{"compound": "KIrTe2", "space_group": "R-3m", "method": "r2SCAN", "density ρ [g/cm³]": 7.17, "formation energy with respect to competing phases [meV/atom]": 39, "cohesive energy [eV/atom]": 3.76}
{"compound": "Sr4RuSi", "space_group": "P4/nmm", "method": "PBEsol", "formation energy per atom [eV/atom]": -0.28}
{"compound": "RbTaN2", "space_group": "I-42d", "method": "r2SCAN", "net magnetic moment μ [Bohr magnetons per atom]": 0.00}
{"compound": "Sc3HfN4", "space_group": "Cmmm", "method": "r2SCAN+rVV10", "density ρ [g/cm³]": 6.77, "formation energy with respect to competing phases [meV/atom]": -3, "cohesive energy [eV/atom]": 7.08, "electronic density of states at the Fermi level N(EF) [per eV per atom]": 0.14}
{"compound": "ZnGa2SiSb4", "space_group": "I-42m", "system": "temperature: 600, bands: hse06, carriers: electrons, doping: 19", "method": "phonons at Γ and the response to a field (r2SCAN+rVV10)", "DC dielectric constant specified in the AMSET settings": 15.6, "effective polar phonon energy [meV]": 25}
{"compound": "Cs2CoSnO4", "space_group": "I-4", "method": "r2SCAN+U", "shear modulus G [GPa]": 20, "modulus of elasticity in tension [GPa]": 54}
{"compound": "YHf3O3N3", "space_group": "R-3", "method": "HSE06, on the structure from r2SCAN", "electronic contribution to the relative permittivity at the HSE06 level": 5.32}
{"compound": "Mg11Cu2Sb8", "space_group": "P-1", "system": "(010) surface", "method": "r2SCAN", "remark": "may be polar", "surface energy [J m-2]": 0.53}
{"compound": "Ag2PdO3", "space_group": "Cm", "method": "r2SCAN", "net magnetic moment μ [Bohr magnetons per atom]": 0.00}
{"compound": "Li5Al4", "space_group": "P-3m1", "system": "(01-11) surface", "method": "r2SCAN", "surface energy [J m-2]": 0.86}
{"compound": "Lu7BiMo4O24", "space_group": "P1", "method": "r2SCAN+U", "density ρ [g/cm³]": 8.42, "formation energy with respect to competing phases [meV/atom]": 16}
{"compound": "Ca2SnGeTe4", "space_group": "Cmmm", "method": "r2SCAN+rVV10", "calculated Eg [eV]": 0.60}
{"compound": "Zr8N7", "space_group": "Fm-3m", "system": "spin-orbit: if heavy", "method": "r2SCAN", "r2SCAN electron-phonon resistivity at room temperature in the lowest-resistivity direction, including any SOC correction [micro-ohm cm]": 58.37, "maximum-to-minimum directional resistivity ratio from r2SCAN with any spin-orbit coupling correction": 1.00, "phonon-limited resistivity at 77 K from the Ziman formula (r2SCAN, including any spin-orbit correction) [micro-ohm cm]": 5.36, "relative increase in electron-phonon resistivity with temperature at room temperature in r²SCAN (spin-orbit correction included, if any) [% per K]": 0.428, "electron transport relaxation time τtr at room temperature (Drude model, r2SCAN, incl. any SOC correction) [fs]": 6.0, "Drude plasma energy at the r2SCAN level, with any correction for the spin-orbit interaction [eV]": 3.73}
{"compound": "titanium(IV) oxide-II", "system": "(010) surface", "expt.": "TiO2 (rutile, P42/mnm): mean surface energy 2.2 J/m² (calorimetry)", "method": "r2SCAN", "surface energy [J m-2]": 1.11}
{"compound": "SrLa2Se2S2", "space_group": "Fdd2", "method": "HSE06", "formation energy per atom [eV/atom]": -2.34}
{"compound": "B3O3F3", "space_group": "R-3c", "method": "the Bethe-Salpeter equation for an X-ray absorption spectrum (on r2SCAN's bands)", "O K-edge XANES first-peak cross section (BSE) [Mb]": 3.00}